Computed values

At the r²SCAN level, Ti₇CoCu₈ (#25) (+3% uniaxial strain along [001]) shows an average volume per atom of 13.8 Å³ per atom.